Calculated properties

PBEsol gives neutral V_Mg (next to 3 Au, 1 Mg and 12 Zn) in Mg3AuZn8 [Cm] (36-atom cell, from the pure elements) an E_form of 1.27 eV.
PBEsol+SOC gives the (100) surface of NpIr2Si2 [P4/nmm] (4.1 Å film) (remark: not the ground state) a calculated energy gap of 0.00 eV.
RS-DDH gives Sc_Hf in La2Hf3O9 [I23] (1 in 6) a calculated max. energy gap near E_F of 3.251 eV, a M_tot per cell of 1 Bohr magnetons and a highest spin moment of any atom of 0.379 Bohr magnetons.
rev-vdW-DF2 predicts that SrThBr6 [Pmma] has a calculated minimum direct band gap of 2.488 eV.
PBEsol+SOC predicts that a (10-11) slab of MnSn [P6/mmm] (4.2 Å film) (remark: doubtful) has a density of electronic states g(E) within roughly 0.2 eV on either side of the Fermi level of 0.874 states/eV per atom.
HSE06 predicts that Rb4Fe2S5 [P-1] (remark: not the ground state) has a density of electronic states g(E) within roughly 0.4 eV on either side of the Fermi level of 0.138 states/eV per atom, a degree of spin polarisation around E_F of 94.78 % and a highest spin moment of any atom of 3.554 Bohr magnetons.
AM05 gives Ni12ZnSb3 [P4/mmm] a density of electronic states g(E) within roughly 0.4 eV on either side of the Fermi level of 0.792 states/eV per atom.
r2SCAN predicts that Pt2Co4NiIr3Al10 [Cm] (remark: doubtful: the cell and its end members may not have kept one structure) has an energy of mixing ΔE_mix (reference states: PtCo2Ni2Al5 and PtCo2Ir2Al5, both in space group R3m) of -24.75 meV atom⁻¹.